Compound  Symmetry  System  Functional  Remark  Result
Lu2Y2C3  I213  temperature: 300  Boltzmann equation in PET-MAD, on a structure that the potential relaxed and DFT didn't  -  wave-like tunneling fraction of κ_L at room temperature from the Boltzmann transport equation with a machine learning potential 28.26 %; Γ_4ph/Γ_total of heat-carrying modes (300 K, BTE, ML potential) 21.4 %; cutoff MFP giving half of the total lattice thermal conductivity at room temperature by the BTE with a machine-learned force field 2.8 nm; BTE-calculated a-axis lattice thermal conductivity κ_L at room temperature using a machine learning potential (MLP) 1.70 W m-1 K-1; κ_L along b at room temperature (BTE, MLIP) 1.70 W m-1 K-1; lattice thermal conductivity κ_L in the c direction at room temperature from the phonon BTE with a machine learning interatomic potential 1.70 W m-1 K-1
Zr2MnNiPt2Sb3  Imm2  -  r2SCAN meta-GGA  -  B_0 126 GPa
KPtSi2P  I4mm  -  DFT (PBEsol)  -  magnetic moment per atom 0.00 Bohr magnetons per atom
YThN2  I41/amd  -  r2SCAN+rVV10  -  calculated band gap E_g 0.00 eV
CuBeSi3As5  P1  (3-10) surface  r2SCAN meta-GGA  may be polar  surface energy per unit area 0.85 J m-2
AcP  P63/mmc  -  r2SCAN meta-GGA  -  mass density 6.75 g/cm³; cohesive energy E_c 5.10 eV per atom
Mg3BiN  Pm-3m  -  r2SCAN meta-GGA  -  B_0 81 GPa
PbSc2Te4  Pnma  -  HSE06 hybrid DFT  -  calculated band gap E_g 1.22 eV